First-principles data

rhombohedral PbAgI<sub>3</sub> (R-3, #148)
functional: r2SCAN+rVV10
ρ<sub>calc</sub>: 6.22 g/cm3
ΔE vs. competing phases: 32 meV/atom
cohesive energy (E<sub>coh</sub>): 2.64 eV/atom